perovskite CrMn₂SbO₆, (011) surface | r2SCAN+U | surface formation energy 1.2 J/m²
Y₂SrPO₂N₃ in Fmm2, no. 42 | HSE06 | computed band gap 2.8 eV
LuCo4Si2 in P42/mnm, interstitial H | r2SCAN | interstitial hydrogen binding energy -0.07 eV | ΔV on adding one H atom 0.9 Å^3 | change in the cell's net magnetic moment due to a single hydrogen interstitial -0.98 Bohr magnetons | net magnetic moment reduction caused by one added H atom 0.98 Bohr magnetons
Ti₂Th₂La₂RbCsO₁₂ in Pmma, no. 51 | r2SCAN | enthalpy of formation -3.5 eV per atom
Th₂SrN₃F in R-3m, no. 166 | r2SCAN+rVV10 | total magnetic moment per atom 0.0 Bohr magnetons per atom
ZrNa₂Ge₂O₇ in P-1, no. 2 | r2SCAN+rVV10 | cell volume per atom 13 A^3/atom
Mg4Ti6O4N5 in Cmmm | r2SCAN | cell volume per atom 10 A^3/atom
Tc₂Zr₂C₃ in C2/m, no. 12 | r2SCAN | shear modulus μ 134 GPa | modulus of elasticity 338 GPa
Mg₆GeSe₈ in Fm-3m, no. 225 | r2SCAN | cell volume per atom 22 A^3/atom
Nd₂La₆O₁₀NF in P2/m, no. 10 | HSE06 (remark: 4f levels left out) | computed minimum direct energy gap 3.69 eV | computed band gap including spin-orbit coupling 3.44 eV
Ca₄Sr₄Ba₄H₅F₁₉ in P-42m, no. 111 | r2SCAN | high-frequency dielectric constant ε∞ (r2SCAN) 2.43
Ga₆Hg₅O₁₄ in Cmc2₁, no. 36 | r2SCAN | cell volume per atom 14 A^3/atom